1. La8PS3Se4 in R-3m, No. 166: r²SCAN+rVV10 La 5d projected DOS at the Fermi level (states/eV per La atom) 0.70, La 4f projected DOS at the Fermi level (states/eV per La atom) 0.15, P 3p projected DOS at the Fermi level (states/eV per P atom) 0.060, Se 4p projected DOS at the Fermi level (states/eV per Se atom) 0.066, S 3p projected DOS at the Fermi level (states/eV per S atom) 0.042